Relaxed structures from a DFT study of C2H6 adsorbed on α-cristobalite SiO2(101) with 4.9 F per nm²

They can include metastable forms and reference structures, such as a clean host or a free molecule. Learned potentials proposed many of the starting structures, and made any amorphous part.

A slab (C2F8H14O56Si32), relaxed in r2SCAN+rVV10 with the first 40 atoms held:
112
Lattice="12.8567 0 0 -2.0524 12.6918 0 0 0 29" pbc="T T F"
H 7.08 2.814 5
H 3.353 5.987 5
H -0.375 9.16 5
H 8.755 12.333 5
H 1.73 0.184 5.474
H 10.859 3.357 5.474
H 7.132 6.53 5.474
H 3.405 9.703 5.474
O 5.86 1.102 6.332
O 2.133 4.275 6.332
O 11.262 7.448 6.332
O 7.535 10.621 6.332
Si 6.589 2.542 6.355
Si 2.862 5.715 6.355
Si -0.866 8.888 6.355
Si 8.264 12.061 6.355
Si 2.254 0.294 6.843
O 9.267 0.518 6.773
Si 11.383 3.467 6.843
O 5.539 3.691 6.773
Si 7.656 6.64 6.843
O 1.812 6.864 6.773
Si 3.929 9.813 6.843
O 10.941 10.037 6.773
O 0 2.816 6.898
O 9.129 5.989 6.898
O 5.402 9.162 6.898
O 1.675 12.335 6.898
Si 5.232 0.017 7.345
O 2.383 1.84 7.29
Si 1.505 3.19 7.345
O 11.512 5.013 7.29
Si 10.634 6.363 7.345
O 7.785 8.186 7.29
Si 6.907 9.536 7.345
O 4.058 11.358 7.29
O 7.806 2.577 7.414
O 4.078 5.75 7.414
O 0.351 8.923 7.414
O 9.48 12.096 7.414
Si 9.104 1.718 7.845
Si 5.376 4.892 7.845
Si 1.65 8.065 7.844
Si 10.778 11.237 7.845
O 10.408 2.673 7.866
O 6.68 5.846 7.865
O 2.953 9.02 7.865
O -0.775 12.192 7.865
O 5.261 0.645 8.834
O 1.534 3.819 8.833
O 10.667 6.99 8.835
O 6.939 10.166 8.833
O 8.901 1.123 9.329
O 5.172 4.301 9.332
O 1.45 7.473 9.33
O 10.576 10.643 9.33
Si 4.704 0.363 10.322
O 0.236 2.102 10.311
Si 0.98 3.537 10.322
O 9.367 5.273 10.308
Si 10.108 6.709 10.322
O 5.645 8.44 10.301
Si 6.381 9.879 10.319
O 1.909 11.62 10.309
O 3.657 1.516 10.738
O -0.065 4.693 10.737
O 9.063 7.866 10.733
O 5.333 11.033 10.733
Si 9.508 1.272 10.821
Si 5.782 4.445 10.823
Si 2.056 7.626 10.822
Si -1.674 10.793 10.821
O 10.98 0.613 10.89
O 7.254 3.788 10.885
O 3.526 6.968 10.894
O -0.203 10.132 10.892
O 9.652 2.825 11.24
O 2.2 9.178 11.244
O -1.529 12.346 11.239
Si 12.488 0.989 11.306
Si 8.762 4.161 11.304
O 5.921 5.996 11.251
Si 5.037 7.338 11.307
Si 1.304 10.511 11.307
O 5.918 0.396 11.384
O 2.194 3.571 11.382
O 11.316 6.741 11.39
O 7.591 9.916 11.385
O 8.524 0.494 11.828
Si 3.498 2.723 11.8
O 4.806 3.656 11.829
Si -0.229 5.9 11.796
O 1.064 6.853 11.824
Si 8.899 9.071 11.795
O 10.198 10.018 11.83
Si 5.172 12.24 11.794
F 12.527 1.562 12.769
F 8.801 4.735 12.767
F 5.093 7.934 12.761
F 1.343 11.086 12.77
F 3.29 2.137 13.237
F -0.422 5.316 13.237
H 2.978 5.461 13.195
F 8.696 8.483 13.233
F 4.968 11.654 13.232
C 3.259 5.603 14.241
H 4.346 5.69 14.287
H 2.848 7.737 14.279
H 2.978 4.696 14.78
H 1.49 6.733 14.792
C 2.576 6.832 14.826
H 2.864 6.984 15.867

A slab (C2F8H14O56Si32), relaxed in r2SCAN+rVV10 with the first 40 atoms held:
112
Lattice="12.8567 0 0 -2.0524 12.6918 0 0 0 29" pbc="T T F"
H 7.08 2.814 5
H 3.353 5.987 5
H -0.375 9.16 5
H 8.755 12.333 5
H 1.73 0.184 5.474
H 10.859 3.357 5.474
H 7.132 6.53 5.474
H 3.405 9.703 5.474
O 5.86 1.102 6.332
O 2.133 4.275 6.332
O 11.262 7.448 6.332
O 7.535 10.621 6.332
Si 6.589 2.542 6.355
Si 2.862 5.715 6.355
Si -0.866 8.888 6.355
Si 8.264 12.061 6.355
Si 2.254 0.294 6.843
O 9.267 0.518 6.773
Si 11.383 3.467 6.843
O 5.539 3.691 6.773
Si 7.656 6.64 6.843
O 1.812 6.864 6.773
Si 3.929 9.813 6.843
O 10.941 10.037 6.773
O 0 2.816 6.898
O 9.129 5.989 6.898
O 5.402 9.162 6.898
O 1.675 12.335 6.898
Si 5.232 0.017 7.345
O 2.383 1.84 7.29
Si 1.505 3.19 7.345
O 11.512 5.013 7.29
Si 10.634 6.363 7.345
O 7.785 8.186 7.29
Si 6.907 9.536 7.345
O 4.058 11.358 7.29
O 7.806 2.577 7.414
O 4.078 5.75 7.414
O 0.351 8.923 7.414
O 9.48 12.096 7.414
Si 9.104 1.719 7.845
Si 5.376 4.892 7.845
Si 1.649 8.064 7.845
Si 10.778 11.237 7.845
O 10.408 2.673 7.866
O 6.68 5.846 7.865
O 2.953 9.019 7.865
O -0.774 12.192 7.865
O 5.263 0.645 8.834
O 1.537 3.819 8.834
O 10.665 6.991 8.834
O 6.938 10.166 8.833
O 8.9 1.128 9.331
O 5.176 4.299 9.331
O 1.446 7.47 9.33
O 10.577 10.642 9.329
Si 4.711 0.364 10.323
O 0.247 2.098 10.309
Si 0.983 3.537 10.321
O 9.378 5.262 10.306
Si 10.11 6.703 10.321
O 5.642 8.442 10.302
Si 6.381 9.879 10.32
O 1.915 11.621 10.314
O 3.667 1.521 10.737
O -0.065 4.69 10.735
O 9.061 7.855 10.737
O 5.329 11.027 10.737
Si 9.512 1.269 10.821
Si 5.785 4.45 10.822
Si 2.056 7.619 10.82
Si -1.672 10.789 10.821
O 10.986 0.616 10.879
O 7.255 3.791 10.889
O 3.527 6.958 10.887
O -0.2 10.131 10.888
O 5.928 6.002 11.243
O 2.2 9.172 11.24
O -1.528 12.342 11.242
Si 12.492 0.988 11.303
O 9.647 2.818 11.256
Si 8.764 4.16 11.31
Si 5.035 7.336 11.302
Si 1.308 10.507 11.307
O 5.927 0.398 11.382
O 2.193 3.573 11.386
O 11.323 6.744 11.384
O 7.594 9.912 11.383
O 8.541 0.472 11.824
Si 3.501 2.728 11.796
O 4.797 3.678 11.83
Si -0.228 5.897 11.796
O 1.073 6.842 11.83
Si 8.9 9.065 11.795
O 10.201 10.01 11.827
Si 5.177 12.237 11.796
F 12.527 1.561 12.766
F 8.812 4.755 12.764
F 5.072 7.917 12.762
F 1.346 11.078 12.77
F 3.297 2.142 13.235
F -0.431 5.311 13.234
F 8.695 8.484 13.234
F 4.969 11.653 13.235
H 6.665 2.249 13.28
H 8.062 2.097 14.348
C 7.021 2.422 14.299
H 7.007 3.501 14.468
H 6.173 0.609 15.145
C 6.157 1.687 15.315
H 5.118 2.015 15.262
H 6.509 1.866 16.332
